Calculated properties

polar o-Hf0.5Zr0.5O2 with 6.25% of the cations replaced by Mg and 3.12% of the O sites left vacant as compensation (clamped to the polar phase's (001) plane at 0% biaxial strain, in its own lowest orientation, one quasi-random Hf15Zr15Mg2O62 cell) was studied in DFT-r2SCAN (remark: not checked against measurements), where its energy relative to the polar Pca21 film equals 0.0 meV per formula unit.
Within r2SCAN+rVV10, monoclinic Hf0.5Zr0.5O2, space group P21/c, doped with zinc (3.12% of cation sites) and containing 1.56% compensating oxygen vacancies (clamped to the polar phase's (001) plane at 0% biaxial strain, in its own lowest orientation, one quasi-random Zr16Hf15ZnO63 cell) (remark: not checked against measurements) is found to have an energy relative to the polar Pca21 film of -32.4 meV per formula unit.
Within r2SCAN+rVV10, Ce:ZrO2 in the antipolar Pbca phase, 12.5 cation% Ce (clamped to the polar phase's (111) plane at -2% biaxial strain, in its own lowest orientation, one quasi-random Zr28Ce4O64 cell) (remark: not checked against measurements) is found to have an energy relative to the polar Pca21 film of -10.2 meV per formula unit.
monoclinic ZrO2, space group P21/c, doped with lanthanum (6.25% of cation sites) and containing 1.56% compensating oxygen vacancies (clamped to the polar phase's (001) plane at +2% biaxial strain, in its own lowest orientation, one quasi-random Zr30La2O63 cell) was studied in DFT (LDA) (remark: not checked against measurements), where its energy relative to the polar Pca21 film equals -40.0 meV per formula unit.
Within DFT (LDA), polar orthorhombic (Pca21) HfO2 with Ce on 12.5% of the cation sites (clamped to the polar phase's (111) plane at 0% biaxial strain, in its own lowest orientation, one quasi-random Hf28Ce4O64 cell) (remark: not checked against measurements) is found to have an energy relative to the polar Pca21 film of 0.0 meV per formula unit.
Within r2SCAN+rVV10, polar orthorhombic (Pca21) HfO2 with La on 6.25% of the cation sites and compensating vacancies on 1.56% of the O sites (clamped to the polar phase's (111) plane at +3% biaxial strain, in its own lowest orientation, one quasi-random Hf30La2O63 cell) (remark: not checked against measurements) is found to have an energy relative to the polar Pca21 film of 0.0 meV per formula unit.
antipolar orthorhombic (Pbca) Hf0.5Zr0.5O2 with Ba on 6.25% of the cation sites and compensating vacancies on 3.12% of the O sites (clamped to the polar phase's (001) plane at 0% biaxial strain, in its own lowest orientation, one quasi-random Hf15Zr15Ba2O62 cell) was studied in DFT-r2SCAN (remark: not checked against measurements), where its energy relative to the polar Pca21 film equals -22.1 meV per formula unit.